First-principles data

Compound  Case  Theory  Remark  Result
NH<sub>2</sub> adlayer on the Si-terminated TaSi<sub>2</sub>(10-12) surface  cell cross-section 1.53 nm^2  RPBE//rev-vdW-DF2  not checked against measurements; the surface itself rearranges; lies above a mixture of thinner and denser layers in rev-vdW-DF2; may be far too high, as forms that rebuild the surface were set aside  mean energy of formation per adsorbate from NH<sub>3</sub>(g) and H<sub>2</sub>(g) at 14.4 per nm² 0.22 eV
EtCp-covered NiAl(110) with Al/Ni termination  cell cross-section 0.94 nm^2  rev-vdW-DF2  not checked against measurements  mean energy of formation per adsorbate from CH<sub>4</sub>(g) and H<sub>2</sub>(g) at 1.1 per nm² 6.43 eV; mean energy of formation per adsorbate from CH<sub>4</sub>(g) and H<sub>2</sub>(g) at 2.1 per nm² 6.49 eV; mean energy of formation per adsorbate from CH<sub>4</sub>(g) and H<sub>2</sub>(g) at 3.2 per nm² 6.71 eV; mean energy of formation per adsorbate from CH<sub>4</sub>(g) and H<sub>2</sub>(g) at 4.3 per nm² 6.81 eV
Ru(10-15) with an adlayer of Al atoms  cell cross-section 1.35 nm^2  rev-vdW-DF2  not checked against measurements; lies above a mixture of thinner and denser layers in rev-vdW-DF2  ΔE<sub>f</sub> per adsorbate at 8.9 nm^-2 vs. Al(s), mean -1.62 eV
adlayer of dmap on Al-terminated θ-CuAl2(001)  1.46 nm² cell, dmap: 1-dimethylamino-2-propoxide  rev-vdW-DF2  not checked against measurements; the surface itself rearranges; may be far too high, as forms that rebuild the surface were set aside  ⟨ΔE<sub>f</sub>⟩ per adsorbate at 4.8 nm⁻² vs. CH<sub>4</sub>(g), H<sub>2</sub>O(g), NH<sub>3</sub>(g), H<sub>2</sub>(g) 3.49 eV
NH adsorbed on Mo(321)  cell cross-section 1.11 nm^2  rev-vdW-DF2  the surface itself rearranges; a forced packing, past saturation  mean energy of formation per adsorbate from NH<sub>3</sub>(g) and H<sub>2</sub>(g) at 21.6 per nm² 0.03 eV
adlayer of NH on Si-terminated PtSi(011) (axes b < a < c)  cell cross-section 1.58 nm^2  rev-vdW-DF2  not checked against measurements; the surface itself rearranges; at best metastable in rev-vdW-DF2; lies above a mixture of thinner and denser layers in rev-vdW-DF2; may be far too high, as forms that rebuild the surface were set aside  mean energy of formation per adsorbate from NH<sub>3</sub>(g) and H<sub>2</sub>(g) at 12.7 per nm² 0.46 eV
an adlayer of atomic F on Al-terminated Al3Ta(110)  1.4 nm² cell  r²SCAN+rVV10//rev-vdW-DF2  not checked against measurements  average formation energy per adsorbate with respect to F<sub>2</sub> gas, 0.7 adsorbates/nm² -4.56 eV; average formation energy per adsorbate with respect to F<sub>2</sub> gas, 4.3 adsorbates/nm² -4.61 eV; average formation energy per adsorbate with respect to F<sub>2</sub> gas, 6.5 adsorbates/nm² -4.59 eV; average formation energy per adsorbate with respect to F<sub>2</sub> gas, 8.6 adsorbates/nm² -4.58 eV
NH adsorbed on Co(0001)  cell cross-section 0.85 nm^2  optB88-vdW//rev-vdW-DF2  not checked against measurements  mean energy of formation per adsorbate from NH<sub>3</sub>(g) and H<sub>2</sub>(g) at 15.3 per nm² 0.28 eV; mean energy of formation per adsorbate from NH<sub>3</sub>(g) and H<sub>2</sub>(g) at 16.5 per nm² 0.43 eV; mean energy of formation per adsorbate from NH<sub>3</sub>(g) and H<sub>2</sub>(g) at 18.8 per nm² 0.68 eV
an adlayer of SiH3 on Si-terminated HfSi(210) (axes b < c < a)  1.07 nm² cell  RPBE//rev-vdW-DF2  not checked against measurements; at best metastable in rev-vdW-DF2  mean energy of formation per adsorbate from SiH<sub>4</sub>(g) and H<sub>2</sub>(g) at 7.5 per nm² 0.12 eV; mean energy of formation per adsorbate from SiH<sub>4</sub>(g) and H<sub>2</sub>(g) at 9.4 per nm² 0.58 eV
an adlayer of atomic Br on Si-terminated ZrSi2(021) (axes c < a < b)  0.92 nm² cell  optB88-vdW//rev-vdW-DF2  not checked against measurements  average formation energy per adsorbate with respect to Br<sub>2</sub> gas, 1.1 adsorbates/nm² -2.23 eV; average formation energy per adsorbate with respect to Br<sub>2</sub> gas, 2.2 adsorbates/nm² -2.21 eV; average formation energy per adsorbate with respect to Br<sub>2</sub> gas, 3.3 adsorbates/nm² -2.18 eV; average formation energy per adsorbate with respect to Br<sub>2</sub> gas, 4.4 adsorbates/nm² -2.05 eV; average formation energy per adsorbate with respect to Br<sub>2</sub> gas, 5.5 adsorbates/nm² -1.96 eV; average formation energy per adsorbate with respect to Br<sub>2</sub> gas, 6.6 adsorbates/nm² -1.90 eV
an adlayer of CH on Al/Sc-terminated Al3Sc(111)  1.16 nm² cell  optB88-vdW//rev-vdW-DF2  not checked against measurements; the surface itself rearranges; lies above a mixture of thinner and denser layers in rev-vdW-DF2  mean energy of formation per adsorbate from CH<sub>4</sub>(g) and H<sub>2</sub>(g) at 6.9 per nm² 1.12 eV
adlayer of atomic Si on Si-terminated TiSi(210) (axes b < c < a)  cell cross-section 0.97 nm^2  rev-vdW-DF2  not checked against measurements; lies above a mixture of thinner and denser layers in rev-vdW-DF2  mean energy of formation per adsorbate from SiH<sub>4</sub>(g) and H<sub>2</sub>(g) at 4.1 per nm² -0.22 eV; mean energy of formation per adsorbate from SiH<sub>4</sub>(g) and H<sub>2</sub>(g) at 6.2 per nm² -0.20 eV; mean energy of formation per adsorbate from SiH<sub>4</sub>(g) and H<sub>2</sub>(g) at 8.2 per nm² -0.19 eV; mean energy of formation per adsorbate from SiH<sub>4</sub>(g) and H<sub>2</sub>(g) at 10.3 per nm² -0.24 eV; mean energy of formation per adsorbate from SiH<sub>4</sub>(g) and H<sub>2</sub>(g) at 12.3 per nm² -0.23 eV
HCOO adsorbed on Ir(211)  cell cross-section 1.09 nm^2  r²SCAN+rVV10//rev-vdW-DF2  -  mean formation energy per adsorbate at 8.2 per nm², referenced to H<sub>2</sub>O(g), CH<sub>4</sub>(g) and H<sub>2</sub>(g) 1.35 eV; mean formation energy per adsorbate at 9.1 per nm², referenced to H<sub>2</sub>O(g), CH<sub>4</sub>(g) and H<sub>2</sub>(g) 1.53 eV; mean formation energy per adsorbate at 11.0 per nm², referenced to H<sub>2</sub>O(g), CH<sub>4</sub>(g) and H<sub>2</sub>(g) 1.93 eV
CH<sub>2</sub>CHCH<sub>2</sub> on CoSi(100) with mixed Co/Si termination  cell cross-section 1.17 nm^2  RPBE//rev-vdW-DF2  not checked against measurements  mean energy of formation per adsorbate from CH<sub>4</sub>(g) and H<sub>2</sub>(g) at 6.8 per nm² 4.32 eV
an adlayer of NH2 on Al-terminated γ-TiAl(110)  1.37 nm² cell  optB88-vdW//rev-vdW-DF2  not checked against measurements; the surface itself rearranges; at best metastable in rev-vdW-DF2  mean energy of formation per adsorbate from NH<sub>3</sub>(g) and H<sub>2</sub>(g) at 13.1 per nm² -0.64 eV; mean energy of formation per adsorbate from NH<sub>3</sub>(g) and H<sub>2</sub>(g) at 16.1 per nm² -0.41 eV
W(110) with an adlayer of Si atoms  cell cross-section 1.14 nm^2  rev-vdW-DF2  -  mean energy of formation per adsorbate from SiH<sub>4</sub>(g) and H<sub>2</sub>(g) at 0.9 per nm² -1.29 eV; mean energy of formation per adsorbate from SiH<sub>4</sub>(g) and H<sub>2</sub>(g) at 2.6 per nm² -1.36 eV; mean energy of formation per adsorbate from SiH<sub>4</sub>(g) and H<sub>2</sub>(g) at 5.3 per nm² -1.29 eV; mean energy of formation per adsorbate from SiH<sub>4</sub>(g) and H<sub>2</sub>(g) at 10.5 per nm² -1.13 eV; mean energy of formation per adsorbate from SiH<sub>4</sub>(g) and H<sub>2</sub>(g) at 14.1 per nm² -1.02 eV; mean energy of formation per adsorbate from SiH<sub>4</sub>(g) and H<sub>2</sub>(g) at 16.7 per nm² -0.87 eV